Computed values

β-Si3N4(0001) with 6.0 NH2 and 6.0 NH per nm², band of the bend of NH bonded to two Si (2 modes per cell) at the reacting site before the step Mo(CO)6 → Mo(CO)5* + CO, 1.5 nm² cell by r2SCAN+rVV10 (remark: such values missed their lab check in r2SCAN+rVV10) => intensity-weighted average harmonic wavenumber 1211 cm-1, harmonic vibrational frequency upon H-to-D isotopic substitution 1017 cm-1
B2 AuCd in Pm-3m, #221, r2SCAN structure by LAK + Boltzmann transport with a constant mean free path (remark: not checked against measurements; the lattice has imaginary phonons at 295 K in one or more functionals) => [ρ(B) − ρ(0)]/ρ(0) (orbital, B ⊥ J, mean of three axes, Bλ = 100 T nm) 0.45 %, [ρ(B) − ρ(0)]/ρ(0) (orbital, B ⊥ J, mean of three axes, Bλ = 1000 T nm) 17 %, three-axis-averaged longitudinal orbital magnetoresistance at Bλ = 100 T·nm 0.19 %, three-axis-averaged longitudinal orbital magnetoresistance at Bλ = 1000 T·nm 6.5 %
amorphous phase of InGaZnO$_4$ (270 K/ps quench), O vacancy (charge +1; the missing O was bonded to 1 In, 1 Ga and 2 Zn; nearest metals Ga at 1.6 Å, Zn at 2.1 Å, In at 2.3 Å, Zn at 2.7 Å and Ga at 3.4 Å) by HSE06 (remark: not checked against measurements; a learned potential made the glass; the structure isn't a minimum in HSE06) => excess energy over the mean of the next higher and next lower charge states (positive means never the ground state) 0.88 eV
cleavage of CH$_2$NH$_2$* into CH$_2$* and NH$_2$* on IrSi(011) terminated by Si (axis convention b < a < c) by optB88-vdW//rev-vdW-DF2 (remark: the same calculation in rev-vdW-DF2 missed its lab check) => forward barrier E$_a$,fwd, referenced to the adsorbed reactant 0.65 eV
amorphous HfO2 with 6.7 OH per nm², (tert-butyl)phosphine adsorbed, 1.19 nm² cell by ωB97M-V//r2SCAN+rVV10 (remark: not checked against measurements; one patch of a glass that a learned potential made) => molecular ΔE$_{ads}$ (negative for binding) -1.07 eV
In-Ga-Zn oxide (amorphous, 1:2:1 metal atomic ratio), O atom (neighbours Ga at 1.83 Å (which has 4 O), Ga at 1.89 Å (4 O), Zn at 1.92 Å (4 O); 2.41 Å from the defect) at an O vacancy (charge 0; the missing O was bonded to 3 Ga; nearest metals Ga at 1.5 Å, Ga at 1.7 Å, Ga at 2.6 Å, Ga at 3.4 Å and Zn at 3.4 Å) by r2SCAN ΔSCF (remark: not checked against measurements; a learned potential made the glass) => O 1s core-level binding energy shift relative to the O average in the defect-free film 0.40 eV
clean Ge(001)-(2×1) surface, ε$_{xx}$ = ε$_{yy}$ = −3.0%, neutral C atom on Ge's site, 1.20 nm² cell by r2SCAN+rVV10 => average distance from the carbon atom in the uppermost atomic layer to the host atoms bonded to it 1.92 Å, mean length of the C atom's bonds to the host (in the third atomic layer (between the dimer rows)) 2.07 Å, mean length of the C atom's bonds to the host (in the third atomic layer (under a dimer row)) 2.03 Å, mean length of the C atom's bonds to the host (in the fourth atomic layer (between the dimer rows)) 2.08 Å, mean length of the C atom's bonds to the host (in the fourth atomic layer (under a dimer row)) 2.04 Å, mean C-host bond distance (C in the 6th atomic layer) 2.06 Å
monoclinic (P21/c) HfO2 with Zn on 9.38% of the cation sites and compensating vacancies on 4.69% of the O sites, stress-free, one quasi-random Hf29Zn3O61 cell by r2SCAN (remark: not checked against measurements) => minimum pseudocubic lattice parameter 5.128 Å, middle pseudocubic lattice parameter 5.135 Å, max(a$_{pc}$, b$_{pc}$, c$_{pc}$) 5.291 Å
[NbF$_6$(H$_2$O)]⁻ in aqueous solution, capped trigonal prismatic, singlet by B3LYP-D4/C-PCM with 12 explicit outer waters => ⟨d(Nb–F)⟩ 1.949 Å, Nb–water bond distance (avg.) 2.223 Å, no. of H-bonds donated to outer H₂O 2, hydrogen-bond number N$_{HB}$ (donor: outer waters, acceptor: solute) 5
the asymmetric 56° grain boundary (-7 -3 2)/(-3 -1 6) in θ-CuAl2 by PBEsol + Landauer transport (remark: the same calculation in r2SCAN missed its lab check on pure metals' clean boundaries) => resistance–area product (RA) 0.816 fΩ m², mean electron reflectance with the (-7 -3 2) grain as the incident side 42.7 %, mean electron reflectance with the (-3 -1 6) grain as the incident side 47.9 %, area-normalized Landauer conductance 0.5548 ×10¹⁵ S/m²
monoclinic (P21/c) HfO2 with Cr on 12.5% of the cation sites and compensating vacancies on 3.12% of the O sites, stress-free, one quasi-random Hf28Cr4O62 cell by r2SCAN+rVV10 (remark: not checked against measurements) => minimum pseudocubic lattice parameter 5.093 Å, middle pseudocubic lattice parameter 5.123 Å, max(a$_{pc}$, b$_{pc}$, c$_{pc}$) 5.262 Å
clean (0001) surface of cobalt, HfCl4 adsorbed on a full inhibitor layer of ethanol (bound by EtOH → C2H5O* + ½ H2; 5.4 per nm²), 1.47 nm² cell by optB88-vdW//r2SCAN+rVV10 (remark: not checked against measurements; it binds more strongly between the inhibitors) => molecular ΔE$_{ads}$ (negative for binding) -0.49 eV
Si(100)-2×1 surface saturated with H–Si–Si–OH dimers, all oriented the same way within a row, O atom (in CO2; bonded to C, and to Si of the surface) of reacted CO2 (inserted into a surface Si-Si bond), coverage 0.85 per nm² by r2SCAN+rVV10 (remark: other products may be lower) => O–C bond length 1.36 Å, adsorbate–surface O–Si bond length 1.68 Å, vertical offset Δz from the highest non-H atom of the pre-adsorption surface -0.5 Å
gaseous C3F3, name: trifluoropropargyl radical by PBE0-D3(BJ)//ωB97X-D3(BJ) (remark: not checked against measurements) => ionisation energy (vertical) 9.31 eV, vertical electron affinity 0.99 eV, vertical detachment energy of the anion 2.82 eV
SiMe3(NMe2) adsorbed on 4H-SiC(0001), with one H on each top Si atom, coverage 1.02 per nm², intact by HSE06-D3//r2SCAN+rVV10 (remark: not checked against measurements) => energy of adsorption, negative when adsorption is favorable -0.56 eV
hexagonal La2O3 in P-3m1, vacancy of O next to a vacancy of O, charge +1, spin 1/2, on the O site with 6 La at a mean 2.73 Å and the O site with 4 La at a mean 2.39 Å, about Cs symmetry, nucleus: O with 6 La at 2.59 to 2.82 Å, 2.59 Å from the atom with the most spin by HSE06 => site-projected net spin of p character (PAW sphere) 0.005 electrons